DFT results

Compound; System; Theory; Remark; Result
melt-quenched amorphous InGaZnO₄ (quench rate 270 K/ps); "O atom (bonded to 1 Ga and 3 Zn; 2.56 Å from the defect) at an O vacancy (charge +2; the missing O was bonded to 1 In, 1 Ga and 1 Zn; nearest metals Zn at 1.7 Å, In at 2.1 Å, Ga at 2.9 Å, Zn at 3.2 Å and Zn at 3.5 Å)"; LAK on r²SCAN geometries; "such values missed their lab check; a learned potential made the glass; includes a lasting rearrangement of the glass"; ¹⁷O C_Q 1.23 MHz
amorphous In-Zn oxide (In:Zn = 1:1); "O atom (bonded to 4 In; 3.14 Å from the defect) at interstitial H (charge -1; as a hydroxyl; nearest metals Zn at 2.7 Å, In at 2.7 Å, In at 2.8 Å, Zn at 2.8 Å and In at 3.0 Å)"; HSE06 on r²SCAN geometries; "such values missed their lab check; a learned potential made the glass; it may ionize in a larger cell; metals trap two of the electrons, and in HSE06 such forms are almost never as stable as charge +1; includes a lasting rearrangement of the glass"; ¹⁷O C_Q -1.03 MHz
amorphous In-Ga-Zn-O (In:Ga:Zn = 1:3:2); "O atom (bonded to 1 In, 1 Ga and 2 Zn; 2.96 Å from the defect) at interstitial H (charge +1; as a hydroxyl; nearest metals Zn at 2.5 Å, In at 2.7 Å, Zn at 2.8 Å, Ga at 3.0 Å and Zn at 3.0 Å)"; DFT-r2SCAN; "such values missed their lab check; a learned potential made the glass"; "¹⁷O C_Q -4.42 MHz; quadrupolar asymmetry parameter ηQ 0.63"
amorphous In-Ga-Zn-O (In:Ga:Zn = 5:1:6); "O atom (bonded to 2 In and 2 Zn; 3.69 Å from the defect) at an O vacancy holding one H (charge -1; as H on metal; the missing O was bonded to 3 In; nearest metals In at 1.9 Å, In at 2.2 Å, In at 2.4 Å, In at 2.5 Å and Ga at 3.6 Å)"; LAK on r²SCAN geometries; "such values missed their lab check; a learned potential made the glass; it may ionize in a larger cell; metals trap two of the electrons, and in HSE06 such forms are almost never as stable as charge +1; includes a lasting rearrangement of the glass"; ¹⁷O C_Q -1.93 MHz
a-Ga₂O₃; "O atom (bonded to 3 Ga; 2.77 Å from the defect) at an O vacancy (charge 0; the missing O was bonded to 3 Ga; nearest metals Ga at 1.4 Å, Ga at 1.6 Å, Ga at 2.1 Å, Ga at 3.0 Å and Ga at 3.4 Å)"; DFT-r2SCAN; "such values missed their lab check; a learned potential made the glass"; "¹⁷O C_Q 6.63 MHz; quadrupolar asymmetry parameter ηQ 0.48"
amorphous In-Ga-Zn-O (In:Ga:Zn = 1:1:2); O atom (bonded to 2 In and 1 Zn at 1.92 to 2.12 Å), quenched sample no. 2, free of defects; r²SCAN with semicore states; "such values missed their lab check; a learned potential made the glass"; ¹⁷O C_Q 4.25 MHz
amorphous In-Zn-O with In:Zn = 1:3; "O atom (neighbours Zn at 1.92 Å (which has 3 O), Zn at 1.98 Å (4 O), In at 2.15 Å (6 O); 2.23 Å from the defect) at an O vacancy holding one H (charge -1; as H on metal; the missing O was bonded to 1 In and 3 Zn; nearest metals Zn at 1.5 Å, Zn at 1.7 Å, Zn at 1.8 Å, Zn at 2.6 Å and Zn at 2.9 Å)"; LAK on r²SCAN geometries; "such values missed their lab check; a learned potential made the glass; metals trap two of the electrons, and in HSE06 such forms are almost never as stable as charge +1"; "¹⁷O C_Q 4.36 MHz; quadrupolar asymmetry parameter ηQ 0.72"
amorphous In-Ga-Zn-O (In:Ga:Zn = 3:1:1); "O atom (bonded to 3 In and 1 Zn; 3.14 Å from the defect) at an O vacancy (charge 0; the missing O was bonded to 2 In and 2 Zn; nearest metals In at 1.8 Å, Zn at 2.0 Å, Zn at 2.1 Å, In at 2.4 Å and Zn at 3.2 Å)"; HSE06 on r²SCAN geometries; "such values missed their lab check; a learned potential made the glass"; ¹⁷O C_Q 3.22 MHz
amorphous In-Ga-O with In:Ga = 1:1; "O atom (bonded to 3 In and 1 Ga; 3.21 Å from the defect) at interstitial H (charge -1; as a hydroxyl; nearest metals Ga at 2.5 Å, In at 2.7 Å, Ga at 2.8 Å, In at 3.1 Å and Ga at 3.3 Å)"; LAK on r²SCAN geometries; "such values missed their lab check; a learned potential made the glass; it may ionize in a larger cell; metals trap two of the electrons, and in HSE06 such forms are almost never as stable as charge +1; includes a lasting rearrangement of the glass; the sign means little, as η is near 1"; ¹⁷O C_Q 1.88 MHz
amorphous In-Ga-Zn-O (In:Ga:Zn = 4:1:1); "O atom (of a hydroxyl; neighbours Zn at 2.10 Å (which has 4 O), In at 2.17 Å (5 O), In at 2.27 Å (5 O); H at 1.012 Å; 1.01 Å from the defect) at an O vacancy holding two H (charge +2; as one H on metal and a hydroxyl; the missing O was bonded to 3 In and 1 Zn; nearest metals Zn at 1.9 Å, In at 2.1 Å, In at 2.2 Å, In at 2.4 Å and In at 3.6 Å)"; DFT-r2SCAN; "such values missed their lab check; a learned potential made the glass"; "¹⁷O C_Q -3.26 MHz; quadrupolar asymmetry parameter ηQ 0.69"
amorphous In-Ga-Zn oxide (In:Ga:Zn = 1:3:6); "O atom (bonded to 3 Ga; 3.25 Å from the defect) at an O vacancy (charge +2; the missing O was bonded to 1 Ga and 3 Zn; nearest metals Zn at 2.2 Å, Ga at 2.5 Å, Zn at 2.6 Å, Zn at 2.7 Å and Zn at 3.4 Å)"; DFT-r2SCAN; "such values missed their lab check; a learned potential made the glass; the sign means little, as η is near 1"; "¹⁷O C_Q 5.78 MHz; quadrupolar asymmetry parameter ηQ 0.90"
a-In₂O₃; "O atom (bonded to 3 In; 2.79 Å from the defect) at an O vacancy holding two H (charge +2; as one H on metal and a hydroxyl; the missing O was bonded to 4 In; nearest metals In at 2.0 Å, In at 2.3 Å, In at 2.4 Å, In at 3.0 Å and In at 3.7 Å)"; HSE06 on r²SCAN geometries; "such values missed their lab check; a learned potential made the glass"; ¹⁷O C_Q 5.78 MHz
amorphous In-Ga-Zn oxide (In:Ga:Zn = 1:2:1); "O atom (bonded to 2 Ga and 1 Zn; 2.92 Å from the defect) at an O vacancy (charge 0; the missing O was bonded to 3 Ga; nearest metals Ga at 1.6 Å, Ga at 1.8 Å, Ga at 2.4 Å, Zn at 2.7 Å and Ga at 3.5 Å)"; LAK on r²SCAN geometries; "such values missed their lab check; a learned potential made the glass"; ¹⁷O C_Q 4.36 MHz
amorphous In-Ga-Zn-O (In:Ga:Zn = 2:2:1); O atom (bonded to 2 Ga and 1 Zn at 1.82 to 1.95 Å), quenched sample no. 5, free of defects; r²SCAN with semicore states; "such values missed their lab check; a learned potential made the glass"; ¹⁷O C_Q 5.58 MHz
amorphous In-Ga-Zn-O (In:Ga:Zn = 5:1:3); O atom (bonded to 2 In and 2 Zn at 1.93 to 2.51 Å), quenched sample no. 2, free of defects; HSE06 on r²SCAN geometries; "such values missed their lab check; a learned potential made the glass"; ¹⁷O C_Q 2.74 MHz
amorphous In-Ga-Zn oxide (In:Ga:Zn = 10:1:1); O atom (bonded to 3 In and 1 Zn at 2.09 to 2.31 Å), defect-free, quenched sample 4; HSE06 on r²SCAN geometries; "such values missed their lab check; a learned potential made the glass"; ¹⁷O C_Q 3.43 MHz
amorphous In-Ga-Zn-O (In:Ga:Zn = 2:1:1); "O atom (bonded to 3 In and 1 Zn; 2.64 Å from the defect) at interstitial H (charge -1; as H on metal; nearest metals In at 1.8 Å, Ga at 2.4 Å, In at 2.6 Å, In at 3.2 Å and Zn at 3.4 Å)"; LAK on r²SCAN geometries; "such values missed their lab check; a learned potential made the glass; usually not the lowest form at this charge; includes a lasting rearrangement of the glass"; ¹⁷O C_Q -2.13 MHz
amorphous In-Zn-O with In:Zn = 2:1; "O atom (bonded to 2 In and 2 Zn; 2.89 Å from the defect) at interstitial H (charge +1; as a hydroxyl; nearest metals Zn at 2.7 Å, In at 2.7 Å, In at 2.9 Å, Zn at 3.0 Å and In at 3.2 Å)"; LAK on r²SCAN geometries; "such values missed their lab check; a learned potential made the glass"; ¹⁷O C_Q -1.15 MHz
amorphous In-Ga-Zn oxide (In:Ga:Zn = 4:2:3); "O atom (bonded to 1 Ga and 2 Zn; 3.23 Å from the defect) at an O vacancy holding one H (charge +1; as H on metal; the missing O was bonded to 1 In, 1 Ga and 1 Zn; nearest metals Ga at 1.9 Å, Zn at 2.3 Å, In at 2.6 Å, Zn at 3.0 Å and In at 3.5 Å)"; DFT-r2SCAN; "such values missed their lab check; a learned potential made the glass"; "¹⁷O C_Q 4.41 MHz; quadrupolar asymmetry parameter ηQ 0.47"
amorphous In-Ga-Zn-O (In:Ga:Zn = 2:1:2); "O atom (neighbours Ga at 1.80 Å (which has 4 O), Zn at 1.91 Å (4 O), Zn at 1.94 Å (4 O); 3.54 Å from the defect) at an O vacancy (charge +2; the missing O was bonded to 1 In and 3 Zn; nearest metals Zn at 1.8 Å, Zn at 2.7 Å, In at 3.1 Å, Zn at 3.5 Å and Ga at 3.6 Å)"; DFT-r2SCAN; "such values missed their lab check; a learned potential made the glass; includes a lasting rearrangement of the glass; the sign means little, as η is near 1"; "¹⁷O C_Q -4.61 MHz; quadrupolar asymmetry parameter ηQ 0.96"
amorphous In-Ga-Zn oxide (In:Ga:Zn = 3:1:2); "O atom (neighbours Zn at 2.07 Å (which has 4 O), In at 2.15 Å (5 O), In at 2.20 Å (5 O), In at 2.25 Å (5 O); 3.34 Å from the defect) at an O vacancy (charge +2; the missing O was bonded to 3 In and 1 Zn; nearest metals Zn at 1.9 Å, In at 1.9 Å, In at 2.6 Å, In at 2.9 Å and In at 3.0 Å)"; HSE06 on r²SCAN geometries; "such values missed their lab check; a learned potential made the glass"; "¹⁷O C_Q 2.31 MHz; quadrupolar asymmetry parameter ηQ 0.21"
amorphous In-Ga-O with In:Ga = 2:1; "O atom (neighbours Ga at 1.91 Å (which has 4 O), Ga at 1.95 Å (6 O), In at 2.15 Å (4 O); 2.25 Å from the defect) at an O vacancy holding one H (charge +1; as H on metal; the missing O was bonded to 2 In and 1 Ga; nearest metals Ga at 1.9 Å, In at 2.0 Å, In at 2.1 Å, Ga at 3.4 Å and In at 3.6 Å)"; LAK on r²SCAN geometries; "such values missed their lab check; a learned potential made the glass"; "¹⁷O C_Q 4.34 MHz; quadrupolar asymmetry parameter ηQ 0.28"
amorphous In-Ga-Zn-O (In:Ga:Zn = 1:1:4); O atom (bonded to 2 In and 1 Zn at 1.88 to 2.06 Å), quenched sample no. 3, free of defects; r²SCAN with semicore states; "such values missed their lab check; a learned potential made the glass"; ¹⁷O C_Q 3.28 MHz